anatase polymorph of TiO₂ with substitution of 1 Ti by Nd and 1 O by F in every 8 formula units, stress-free Cm phase, most stable arrangement tested, ideal anatase frame with a ≤ b / DFT-PBEsol (remark: not checked against measurements; includes local shifts around the defects) / mean polar displacement of Ti along a 0.027 Å / mean polar displacement of Ti along b 0.000 Å / mean polar displacement of Ti along c 0.063 Å
rutile cell of 8 TiO₂ formula units with 2 Ti replaced with Al and 1 O atom removed, lowest-energy configuration found, (101) film coherently strained to SnO₂, space group P1, ideal rutile axes / r2SCAN+rVV10 (remark: not checked against measurements; undoped rutile TiO2 comes out much too soft; includes local shifts around the defects) / mean polar displacement of Ti along a 0.091 Å / mean polar displacement of Ti along b 0.070 Å / mean polar displacement of Ti along c 0.059 Å
rutile TiO₂/SnO₂ (001) superlattice, alternating 3 and 3 cation planes, zero stress, space group Amm2, ideal rutile axes with a ≤ b / DFT-PBEsol (remark: not checked against measurements; undoped rutile TiO2 comes out much too soft) / mean polar displacement of Ti along a 0.081 Å / mean polar displacement of Ti along b 0.081 Å / mean polar displacement of Ti along c 0.000 Å
anatase TiO₂ co-doped with 1 Y and 1 Sb on Ti sites per 8 formula units, stress-free Cm phase, most stable arrangement tested, ideal anatase frame with a ≤ b / DFT (LDA) (remark: not checked against measurements; functionals disagree on whether it's polar; includes local shifts around the defects) / mean polar displacement of Ti along a 0.012 Å / mean polar displacement of Ti along b 0.000 Å / mean polar displacement of Ti along c 0.066 Å